Calculations on magnesium incorporated on the copper sublattice in YCu$_3$Se$_3$ (R$\bar{3}$, No. 148) (1/12 substitution) with DFT (PBEsol) (remark: doubtful) yield a net spin moment of the cell of 0.117 μB and a largest spin moment on one atom of 0.014 μB.
Calculations on a neutral vacancy on the calcium sublattice in CaScCu$_2$Ga$_2$ (P$\bar{3}$m1, No. 164) (36-atom supercell, referenced to the pure elements) with hybrid DFT (HSE06) (remark: doubtful: it includes the strain energy of another functional's geometry) yield a formation energy of 3.43 eV.
Calculations on the (101) surface of RhPd5 (P4/mmm) (10.6 Å film) with hybrid DFT (HSE06) yield a calculated band gap of 0.00 eV.
Calculations on a neutral vacancy on the aluminum sublattice (site 2 of 4) in Ti$_2$TaRuAl$_4$ (Pmm2, No. 25) (32-atom supercell, referenced to the pure elements) with DFT (r2SCAN) yield a formation energy of 2.91 eV.
Calculations on RbAgZnS$_2$ (Cmme, No. 67) with DFT (PBEsol) yield a hole mass (harmonic mean over directions) of 0.576 m_e.
Calculations on InGa$_3$N$_2$Sb$_2$ (C2, No. 5) with DFT (PBEsol) yield a density of states within about 0.4 eV of the Fermi level of 0.178 states/eV per atom.
Calculations on a neutral vacancy on the palladium sublattice (next to 8 Pd and 4 Sc) in MgScPd$_6$ (P4/mmm, No. 123) (calculated in a cell of 32 atoms) with SCAN yield a density of states within about 0.4 eV of the Fermi level of 0.749 states/eV per atom.
Calculations on Cu$_2$Co$_8$Ni (C2/m, No. 12) with DFT (PBEsol) yield a density of states within about 0.4 eV of the Fermi level of 1.015 states/eV per atom, a spin polarisation near the Fermi level of -62.96 % and a largest spin moment on one atom of 1.655 μB.
With DFT (PBEsol), we obtain for a (10$\bar{1}$0)-oriented slab of Y$_2$Pt$_4$InAl (ca. 8 Å thick, outermost platinum exchanged for cobalt) a density of states within about 0.2 eV of the Fermi level of 0.960 states/eV per atom, a spin polarisation near the Fermi level of -41.21 % and a largest spin moment on one atom of 1.198 μB.
With DFT (PBEsol), we obtain for nitrogen incorporated on the oxygen sublattice (next to 3 Ge) in TiGeO$_4$ (Pmmm, No. 47) (with 12.5% nitrogen) a net spin moment of the cell of 1 μB and a largest spin moment on one atom of 0.666 μB.
With DFT (r2SCAN), we obtain for bismuth incorporated on the niobium sublattice in C15 NbCo$_2$ (1/8 substitution) a density of states within about 0.4 eV of the Fermi level of 1.361 states/eV per atom.
With hybrid DFT (HSE06), we obtain for a (100) slab of Hf$_2$CrSi$_2$ (P4/mbm, No. 127) (thickness t = 9.6 Å) a calculated band gap of 0.00 eV.